Calculated properties

When Zr3Al (space group Pm-3n) is calculated with DFT-PBEsol, the bulk modulus is 106 GPa.
We ran DFT-r2SCAN on lanthanum tantalate (space group P2/c) and found that its bulk modulus is 147 GPa.
When Al6P5As (space group P-4m2) is calculated with SevenNet-0 (machine-learned potential), the bulk modulus is 85 GPa.
We ran DFT-PBEsol on GeZrO4 (space group Cmmm) and found that its bulk modulus is 218 GPa. Experiment gives GeZrO4 (I41/a) a bulk modulus of 238 GPa.
We ran MACE-MPA-0 (machine-learned potential) on Sc5In2N7 (space group R-3m) and found that its bulk modulus is 179 GPa.
When Sr2TiNbO6 (space group P4/mmm) is calculated with SevenNet-l3i5 (machine-learned potential), the bulk modulus is 163 GPa.
We ran GFN1-xTB (tight binding) on GeSi3C3Sn (space group P3m1) and found that its bulk modulus is 140 GPa.
We ran DFT-PBEsol on InAlBi2 (space group Amm2) and found that its bulk modulus is 52 GPa.